compound & system & functional & remark & average ICOHP of the intact Nb–Nb back bonds before surface modification, for a lifted surface Nb that binds 6 added S [eV] & mean ICOHP of the surviving back bonds to niobium after modification, for a lifted surface niobium atom bonded to 6 of the added sulfur atoms [eV] \\
\hline
Nb(110) + 9.8 S/nm² (adsorbed on the bare surface) & 0.92 nm^2 surface supercell & r2SCAN+rVV10 & a rebuilt layer, which a real surface needn't reach; from a provisional projection & -2.16 & -1.20 \\